{"formula": "Mg2AgGa5", "sg": "I4/mmm, No. 139", "xc": "r²SCAN", "reflectance at a wavelength of 450 nm [%]": 84, "reflectance at a wavelength of 550 nm [%]": 86, "reflectance at a wavelength of 633 nm [%]": 87, "reflectance at a wavelength of 650 nm [%]": 87}
{"formula": "Ca2Pd4Sn3Ge", "sg": "P-4m2, No. 115", "xc": "r²SCAN", "reflectance at a wavelength of 450 nm [%]": 45, "reflectance at a wavelength of 550 nm [%]": 68, "reflectance at a wavelength of 633 nm [%]": 74, "reflectance at a wavelength of 650 nm [%]": 74}
{"formula": "Mg3CuAu12", "sg": "P4/mmm, No. 123", "xc": "r²SCAN", "reflectance at a wavelength of 450 nm [%]": 50, "reflectance at a wavelength of 550 nm [%]": 57, "reflectance at a wavelength of 633 nm [%]": 81, "reflectance at a wavelength of 650 nm [%]": 84}
{"formula": "Ni2Pt3Ag", "sg": "P-3m1, No. 164", "xc": "r²SCAN", "reflectance at a wavelength of 450 nm [%]": 60, "reflectance at a wavelength of 550 nm [%]": 65, "reflectance at a wavelength of 633 nm [%]": 69, "reflectance at a wavelength of 650 nm [%]": 70}
{"formula": "ScNiRhSi2", "sg": "I-4m2, No. 119", "xc": "r²SCAN", "reflectance at a wavelength of 450 nm [%]": 43, "reflectance at a wavelength of 550 nm [%]": 51, "reflectance at a wavelength of 633 nm [%]": 57, "reflectance at a wavelength of 650 nm [%]": 57}
{"formula": "NiSn", "sg": "P6/mmm, No. 191", "xc": "r²SCAN", "reflectance at a wavelength of 450 nm [%]": 37, "reflectance at a wavelength of 550 nm [%]": 51, "reflectance at a wavelength of 633 nm [%]": 53, "reflectance at a wavelength of 650 nm [%]": 55}
{"formula": "Sr3Ge2Si2", "sg": "Immm", "xc": "r²SCAN", "reflectance at a wavelength of 450 nm [%]": 38, "reflectance at a wavelength of 550 nm [%]": 28, "reflectance at a wavelength of 633 nm [%]": 26, "reflectance at a wavelength of 650 nm [%]": 26}
{"formula": "Sc4Ga3Sn", "sg": "Imm2, No. 44", "xc": "r²SCAN", "reflectance at a wavelength of 450 nm [%]": 41, "reflectance at a wavelength of 550 nm [%]": 44, "reflectance at a wavelength of 633 nm [%]": 52, "reflectance at a wavelength of 650 nm [%]": 52}
{"formula": "ScNiAl2", "sg": "Cmcm, No. 63", "xc": "r²SCAN", "reflectance at a wavelength of 450 nm [%]": 49, "reflectance at a wavelength of 550 nm [%]": 54, "reflectance at a wavelength of 633 nm [%]": 56, "reflectance at a wavelength of 650 nm [%]": 57}
{"formula": "HoPt2Si", "sg": "Pnma, No. 62", "xc": "r²SCAN", "reflectance at a wavelength of 450 nm [%]": 48, "reflectance at a wavelength of 550 nm [%]": 50, "reflectance at a wavelength of 633 nm [%]": 51, "reflectance at a wavelength of 650 nm [%]": 50}
{"formula": "HfSbSe4", "sg": "C2/m", "xc": "r2SCAN+rVV10", "reflectance at a wavelength of 450 nm [%]": 29, "reflectance at a wavelength of 550 nm [%]": 34, "reflectance at a wavelength of 633 nm [%]": 34, "reflectance at a wavelength of 650 nm [%]": 33}
{"formula": "Hf2RhPt", "sg": "Pmc21, No. 26", "xc": "r²SCAN", "reflectance at a wavelength of 450 nm [%]": 49, "reflectance at a wavelength of 550 nm [%]": 47, "reflectance at a wavelength of 633 nm [%]": 47, "reflectance at a wavelength of 650 nm [%]": 47}
{"formula": "ordered NiIn0.5Ga0.5", "sg": "P4/mmm, No. 123", "xc": "r²SCAN", "reflectance at a wavelength of 450 nm [%]": 39, "reflectance at a wavelength of 550 nm [%]": 49, "reflectance at a wavelength of 633 nm [%]": 48, "reflectance at a wavelength of 650 nm [%]": 47}
{"formula": "HfRhZnAl", "sg": "F-43m, No. 216", "xc": "r²SCAN", "reflectance at a wavelength of 450 nm [%]": 45, "reflectance at a wavelength of 550 nm [%]": 41, "reflectance at a wavelength of 633 nm [%]": 49, "reflectance at a wavelength of 650 nm [%]": 53}
{"formula": "Sc3AlSi2", "sg": "Immm", "xc": "r²SCAN", "reflectance at a wavelength of 450 nm [%]": 45, "reflectance at a wavelength of 550 nm [%]": 43, "reflectance at a wavelength of 633 nm [%]": 48, "reflectance at a wavelength of 650 nm [%]": 48}
{"formula": "Sr2Cu3AgSn4", "sg": "P-4m2, No. 115", "xc": "r²SCAN", "reflectance at a wavelength of 450 nm [%]": 42, "reflectance at a wavelength of 550 nm [%]": 46, "reflectance at a wavelength of 633 nm [%]": 64, "reflectance at a wavelength of 650 nm [%]": 66}
{"formula": "ordered MgGa0.5Al1.5", "sg": "R-3m, No. 166", "xc": "r²SCAN", "reflectance at a wavelength of 450 nm [%]": 84, "reflectance at a wavelength of 550 nm [%]": 83, "reflectance at a wavelength of 633 nm [%]": 81, "reflectance at a wavelength of 650 nm [%]": 81}
{"formula": "CaZn10Ga2", "sg": "Fmmm, No. 69", "xc": "r²SCAN", "reflectance at a wavelength of 450 nm [%]": 77, "reflectance at a wavelength of 550 nm [%]": 78, "reflectance at a wavelength of 633 nm [%]": 77, "reflectance at a wavelength of 650 nm [%]": 77}
{"formula": "La4AgSe2S", "sg": "P2/m, No. 10", "xc": "r2SCAN+rVV10", "reflectance at a wavelength of 450 nm [%]": 24, "reflectance at a wavelength of 550 nm [%]": 18, "reflectance at a wavelength of 633 nm [%]": 52, "reflectance at a wavelength of 650 nm [%]": 56}
{"formula": "Ta6NbW", "sg": "Cmmm", "xc": "r²SCAN", "reflectance at a wavelength of 450 nm [%]": 46, "reflectance at a wavelength of 550 nm [%]": 42, "reflectance at a wavelength of 633 nm [%]": 47, "reflectance at a wavelength of 650 nm [%]": 49}
{"formula": "MoPd2Pt3", "sg": "Cmmm, No. 65", "xc": "r²SCAN", "reflectance at a wavelength of 450 nm [%]": 68, "reflectance at a wavelength of 550 nm [%]": 70, "reflectance at a wavelength of 633 nm [%]": 71, "reflectance at a wavelength of 650 nm [%]": 71}
{"formula": "ordered LaSe0.25S0.75", "sg": "Cmmm, No. 65", "xc": "r2SCAN+rVV10", "reflectance at a wavelength of 450 nm [%]": 20, "reflectance at a wavelength of 550 nm [%]": 23, "reflectance at a wavelength of 633 nm [%]": 62, "reflectance at a wavelength of 650 nm [%]": 66}
{"formula": "Sr2Pd5Ag12", "sg": "R-3m, No. 166", "xc": "r²SCAN", "reflectance at a wavelength of 450 nm [%]": 47, "reflectance at a wavelength of 550 nm [%]": 55, "reflectance at a wavelength of 633 nm [%]": 61, "reflectance at a wavelength of 650 nm [%]": 63}
{"formula": "TiMoPt2", "sg": "P4/mmm, No. 123", "xc": "r²SCAN", "reflectance at a wavelength of 450 nm [%]": 62, "reflectance at a wavelength of 550 nm [%]": 60, "reflectance at a wavelength of 633 nm [%]": 61, "reflectance at a wavelength of 650 nm [%]": 61}
{"formula": "CaNiAs", "sg": "P-6m2, No. 187", "xc": "r²SCAN", "reflectance at a wavelength of 450 nm [%]": 42, "reflectance at a wavelength of 550 nm [%]": 38, "reflectance at a wavelength of 633 nm [%]": 54, "reflectance at a wavelength of 650 nm [%]": 55}
{"formula": "LaYRu2Si4", "sg": "Pm, No. 6", "xc": "r²SCAN", "reflectance at a wavelength of 450 nm [%]": 43, "reflectance at a wavelength of 550 nm [%]": 44, "reflectance at a wavelength of 633 nm [%]": 42, "reflectance at a wavelength of 650 nm [%]": 41}
{"formula": "BaCa2Ga2Al3", "sg": "P63/mmc, No. 194", "xc": "r²SCAN", "reflectance at a wavelength of 450 nm [%]": 52, "reflectance at a wavelength of 550 nm [%]": 56, "reflectance at a wavelength of 633 nm [%]": 54, "reflectance at a wavelength of 650 nm [%]": 53}
{"formula": "Sr2RhSi3", "sg": "Fmmm", "xc": "r²SCAN", "reflectance at a wavelength of 450 nm [%]": 37, "reflectance at a wavelength of 550 nm [%]": 38, "reflectance at a wavelength of 633 nm [%]": 49, "reflectance at a wavelength of 650 nm [%]": 50}
{"formula": "SrAu2Ga2", "sg": "I4/mmm, No. 139", "xc": "r²SCAN", "reflectance at a wavelength of 450 nm [%]": 65, "reflectance at a wavelength of 550 nm [%]": 68, "reflectance at a wavelength of 633 nm [%]": 72, "reflectance at a wavelength of 650 nm [%]": 71}
{"formula": "Y5CoAg2", "sg": "Pbam, No. 55", "xc": "r²SCAN", "reflectance at a wavelength of 450 nm [%]": 53, "reflectance at a wavelength of 550 nm [%]": 56, "reflectance at a wavelength of 633 nm [%]": 56, "reflectance at a wavelength of 650 nm [%]": 56}
{"formula": "Hf3Pd2ZnAl3", "sg": "P-62m, No. 189", "xc": "r²SCAN", "reflectance at a wavelength of 450 nm [%]": 59, "reflectance at a wavelength of 550 nm [%]": 54, "reflectance at a wavelength of 633 nm [%]": 62, "reflectance at a wavelength of 650 nm [%]": 62}
{"formula": "Y3HgCd3Ga2", "sg": "P-62m, No. 189", "xc": "r²SCAN", "reflectance at a wavelength of 450 nm [%]": 59, "reflectance at a wavelength of 550 nm [%]": 54, "reflectance at a wavelength of 633 nm [%]": 53, "reflectance at a wavelength of 650 nm [%]": 52}